| formula | case | method | remark | shortest edge of the pseudocubic cell [Å] | middle edge of the pseudocubic cell [Å] | longest edge of the pseudocubic cell [Å] |
|---|---|---|---|---|---|---|
| P21/c Hf0.5Zr0.5O2 with 12.5% of the cations replaced by Y and 12.5% by Ta | fully relaxed, single Hf12Zr12Y4Ta4O64 SQS | r²SCAN+rVV10 | not checked against measurements | 5.119 | 5.230 | 5.273 |
| t-phase ZrO2 (space group P42/nmc) with 9.38 cation% Al and 9.38 cation% V | fully relaxed, single Zr26Al3V3O64 SQS | LDA | not checked against measurements; the tetragonal cell is distorted, and is tetragonal only on average | 4.978 | 4.979 | 5.172 |
| sub-stoichiometric tetragonal ZrO2 (P42/nmc) with 3.12% uncompensated vacancies on O sites | clamping: polar-phase (111) plane at 0% biaxial strain, orientation: lowest in energy for this phase, cell: Zr32O62 | PBEsol | not checked against measurements | 5.063 | 5.064 | 5.181 |
| antipolar orthorhombic (Pbca) HfO2 with Al on 12.5% of the cation sites and compensating vacancies on 3.12% of the O sites, with the dopants filling adjacent cation planes in turn, normal to the polar phase's a axis | stress-free, Hf28Al4O62 cell | LDA | not checked against measurements | 4.934 | 4.950 | 5.133 |
| t-Hf0.5Zr0.5O2 (space group P42/nmc) co-doped with 6.25% Y and 3.12% Ti on cation sites plus 1.56% compensating V_O per O site | fully relaxed, single Zr15Hf14Y2TiO63 SQS | PBEsol | not checked against measurements | 5.074 | 5.074 | 5.143 |
| polar orthorhombic (Pca21) Hf0.5Zr0.5O2 with Ga on 6.25% of the cation sites and compensating vacancies on 1.56% of the O sites | clamped to the polar phase's (111) plane at +3% biaxial strain, in its own lowest orientation, one quasi-random Hf15Zr15Ga2O63 cell | r²SCAN+rVV10 | not checked against measurements; the best-oriented polar phase is strongly distorted | 5.090 | 5.133 | 5.248 |
| antipolar orthorhombic (Pbca) Hf0.5Zr0.5O2 with Gd on 6.25% of the cation sites and compensating vacancies on 1.56% of the O sites | clamped to the polar phase's (001) plane at -2% biaxial strain, in its own lowest orientation, one quasi-random Hf15Zr15Gd2O63 cell | r²SCAN | not checked against measurements | 4.969 | 5.178 | 5.278 |
| centrosymmetric orthorhombic (Pbcn) HfO2 with Ce dopants on 12.5% of the metal sites | fully relaxed, single Hf28Ce4O64 SQS | r²SCAN+rVV10 | - | 4.997 | 5.219 | 5.653 |